compound  symmetry  system  functional  remark  result
Pt2Ni3Cu5  P-6m2  -  EAM (force field)  -  Hill-averaged shear modulus G<sub>H</sub> 45.74 GPa; polycrystalline Young's modulus (Hill) 124.1 GPa; second-order elastic constant C<sub>11</sub> 229.4 GPa; second-order elastic constant C<sub>12</sub> 138.1 GPa; second-order elastic constant C<sub>13</sub> 85.81 GPa; second-order elastic constant C<sub>33</sub> 226.1 GPa
TaMn<sub>2</sub>S<sub>6</sub>  C2/m  freestanding sheet, 1L  r2SCAN+rVV10  -  heat of formation -0.93 eV atom⁻¹
Cd<sub>3</sub>SeTe<sub>2</sub>  Cc  selenium-site iodine, substituted fraction x = 1/6  DFT-r2SCAN  -  theoretical max. energy gap near E<sub>F</sub> 1.023 eV; theoretical gap between the highest occupied and lowest unoccupied levels 0.000 eV
Sr4Mg3Zn2  C2/m  (110) surface, 8.5 Å film  DFT-r2SCAN  -  specific surface energy 0.67 J m-2
HfW<sub>3</sub>C<sub>4</sub>  C2/m  (010) surface plane, 7.8 Å slab  r2SCAN+SOC  -  density of electronic states g(E) within roughly 0.2 eV on either side of the Fermi level 0.437 states/eV per atom
SrMgLaIn  P4mm  (110) surface plane, 8.4 Å slab  DFT-HSE06  -  theoretical bandgap energy 0.00 eV
BaSr<sub>2</sub>CrF<sub>8</sub>  P-1  -  DFT-PBEsol  -  net spin moment 0.33 μB/atom
V<sub>6</sub>Au  -  (10-10)-oriented film, thickness ≈ 10 Å, indexed as {541} in the underlying cubic cell  DFT-r2SCAN  -  electron work function 4.31 eV
BaFe2B2O7  R32  N substituting for O (2-fold site), 1 in 28  DFT-r2SCAN  not the ground state; doubtful  substitution energy 4.64 eV
Sr<sub>2</sub>TlSbO<sub>6</sub>  R-3  thallium-site aluminum, substituted fraction x = 1/4  DFT-r2SCAN  -  lattice constant a 5.765 Å; c lattice constant 13.99 Å; average distance from the impurity site to the 6 nearest atoms 1.998 Å; relative variation of the volume per atom -4.404 %
Sr2ScTaO6  C2/m  -  DFT-HSE06  -  theoretical max. energy gap near E<sub>F</sub> 5.027 eV; theoretical gap between the highest occupied and lowest unoccupied levels 5.027 eV
Ba3HfSn2O9  P-3m1  In substituting for Sn, 1 in 6  B1WC  doubtful  total spin magnetic moment of the cell 0.249 Bohr magnetons; maximum spin magnetic moment on a single atom 0.016 Bohr magnetons